Cs3ErTe3 [#12] by r2SCAN => calculated density 4.20 g/cc, formation energy ΔEcp relative to the most competing phases 16 meV/atom
CdZn2Te3 [#9] by r²SCAN+rVV10 => calculated density 5.74 g/cc, formation energy ΔEcp relative to the most competing phases 5 meV/atom, atomisation energy per atom 2.54 eV per atom
Na2Cd(SO4)2 (sodium cadmium sulfate) [#15] by r²SCAN+rVV10 => calculated density 3.69 g/cc, formation energy ΔEcp relative to the most competing phases -7 meV/atom, atomisation energy per atom 4.32 eV per atom
Cd3Te2S [Fdd2] by r²SCAN+rVV10 => calculated density 5.57 g/cc, formation energy ΔEcp relative to the most competing phases 19 meV/atom, atomisation energy per atom 2.60 eV per atom
Ti3NbPb2C2 [#156] by r2SCAN => calculated density 8.88 g/cc, formation energy ΔEcp relative to the most competing phases 23 meV/atom, atomisation energy per atom 5.77 eV per atom, electronic density of states at the Fermi level N(EF) 0.61 per eV per atom
AgHg2AlS4 [#121] by r²SCAN+rVV10 => calculated density 5.95 g/cc, formation energy ΔEcp relative to the most competing phases 27 meV/atom, atomisation energy per atom 3.13 eV per atom
La2Pd3Sn5 [#72] by r2SCAN => calculated density 8.38 g/cc, formation energy ΔEcp relative to the most competing phases -6 meV/atom, atomisation energy per atom 4.44 eV per atom, electronic density of states at the Fermi level N(EF) 0.33 per eV per atom
Hf3C2N [#164] by PBEsol => calculated density 13.24 g/cc, formation energy ΔEcp relative to the most competing phases 9 meV/atom, electronic density of states at the Fermi level N(EF) 0.16 per eV per atom
2H-BaCoO3 [P63/mmc] by r2SCAN => calculated density 6.22 g/cc, atomisation energy per atom 5.11 eV per atom, electronic density of states at the Fermi level N(EF) 0.495 per eV per atom [experiment: density = 6.1 g/cm³ (BaNiO3 type)]
Ba3CuZn3 [Imm2] by r²SCAN+rVV10 => calculated density 5.14 g/cc, formation energy ΔEcp relative to the most competing phases 49 meV/atom, atomisation energy per atom 2.38 eV per atom, electronic density of states at the Fermi level N(EF) 0.73 per eV per atom
YNbB4 [P6/mmm] by r²SCAN+rVV10 => calculated density 6.01 g/cc, formation energy ΔEcp relative to the most competing phases -59 meV/atom, atomisation energy per atom 6.87 eV per atom, electronic density of states at the Fermi level N(EF) 0.16 per eV per atom
rocksalt titanium nitride [#225], no spin by r2SCAN => calculated density 5.42 g/cc, atomisation energy per atom 6.68 eV per atom, electronic density of states at the Fermi level N(EF) 0.407 per eV per atom [experiment: TiN (NaCl type, Fm-3m): cohesive energy = 6.62 eV per atom; TiN (face-centred cubic, Fm-3m): density = 5.4 g/cm³ (298 K)]
Ca5RhIn2 [I4/mcm] by r2SCAN => calculated density 3.70 g/cc, formation energy ΔEcp relative to the most competing phases 172 meV/atom, atomisation energy per atom 2.88 eV per atom, electronic density of states at the Fermi level N(EF) 0.71 per eV per atom
Ac2Ir3Sn5 [#72] by r2SCAN => calculated density 11.36 g/cc, formation energy ΔEcp relative to the most competing phases 14 meV/atom, atomisation energy per atom 5.12 eV per atom, electronic density of states at the Fermi level N(EF) 0.46 per eV per atom
CaCu3MnRu3O12 [#148] by r2SCAN => calculated density 6.52 g/cc, formation energy ΔEcp relative to the most competing phases 19 meV/atom, atomisation energy per atom 4.91 eV per atom, electronic density of states at the Fermi level N(EF) 0.28 per eV per atom
ScTi2N3 [#12] by r2SCAN => calculated density 5.05 g/cc, formation energy ΔEcp relative to the most competing phases 8 meV/atom, atomisation energy per atom 6.64 eV per atom, electronic density of states at the Fermi level N(EF) 0.36 per eV per atom
orthorhombic perovskite LaTmO3 by r2SCAN => calculated density 8.03 g/cc, formation energy ΔEcp relative to the most competing phases -4 meV/atom
Ta2B [I4/m] by r2SCAN => calculated density 15.23 g/cc, formation energy ΔEcp relative to the most competing phases 24 meV/atom, atomisation energy per atom 7.92 eV per atom, electronic density of states at the Fermi level N(EF) 0.45 per eV per atom [experiment: Ta2B (tetragonal, I4/mcm): density = 15.2 g/cm³]
K3Ta3O6(BO3)2 [#189] by r2SCAN => calculated density 5.54 g/cc, formation energy ΔEcp relative to the most competing phases -16 meV/atom, atomisation energy per atom 6.51 eV per atom [experiment: density = 5.61 g/cm³ (single crystal, measured density)]
CaSnGeO5 [P-1] by r2SCAN => calculated density 5.06 g/cc, atomisation energy per atom 5.23 eV per atom
La3BiO6 [#63] by r2SCAN => calculated density 6.76 g/cc, formation energy ΔEcp relative to the most competing phases 12 meV/atom, atomisation energy per atom 6.21 eV per atom
ordered Hf0.8Ti0.2C [#87] by r2SCAN => calculated density 11.31 g/cc, formation energy ΔEcp relative to the most competing phases 34 meV/atom, atomisation energy per atom 7.85 eV per atom, electronic density of states at the Fermi level N(EF) 0.12 per eV per atom
KInTe2 [I4/mcm] by r²SCAN+rVV10 => calculated density 5.01 g/cc, formation energy ΔEcp relative to the most competing phases -93 meV/atom, atomisation energy per atom 3.03 eV per atom
CrHf15O32 [#1] by r2SCAN => calculated density 10.10 g/cc, formation energy ΔEcp relative to the most competing phases 45 meV/atom, atomisation energy per atom 7.61 eV per atom
Nd3Se2I5 [#62] by r²SCAN+rVV10 => calculated density 6.06 g/cc, formation energy ΔEcp relative to the most competing phases 30 meV/atom
tetragonal lanthanum niobate by r2SCAN => calculated density 5.79 g/cc, formation energy ΔEcp relative to the most competing phases -82 meV/atom, atomisation energy per atom 7.03 eV per atom [experiment: LaNbO4 (monoclinic, C2/c): density = 5.906 g/cm³ (powder, X-ray density, XRD unit cell)]
Rh2MnGa [#225] by r2SCAN => calculated density 10.03 g/cc, formation energy ΔEcp relative to the most competing phases -35 meV/atom, electronic density of states at the Fermi level N(EF) 0.32 per eV per atom
ScRhAl [#107] by r2SCAN => calculated density 5.85 g/cc, atomisation energy per atom 5.21 eV per atom, electronic density of states at the Fermi level N(EF) 0.56 per eV per atom
ordered KTe0.5Se1.5 [#14] by r²SCAN+rVV10 => calculated density 3.55 g/cc, formation energy ΔEcp relative to the most competing phases 8 meV/atom, atomisation energy per atom 2.90 eV per atom
In3AsSe2 [Immm] by r2SCAN => calculated density 6.60 g/cc, formation energy ΔEcp relative to the most competing phases 107 meV/atom, atomisation energy per atom 2.99 eV per atom, electronic density of states at the Fermi level N(EF) 0.26 per eV per atom
Ta5Ru [#12] by r2SCAN => calculated density 16.24 g/cc, formation energy ΔEcp relative to the most competing phases -15 meV/atom, atomisation energy per atom 7.91 eV per atom, electronic density of states at the Fermi level N(EF) 0.66 per eV per atom
SrCa5O6 [#12] by r2SCAN => calculated density 3.71 g/cc, formation energy ΔEcp relative to the most competing phases 19 meV/atom, atomisation energy per atom 5.59 eV per atom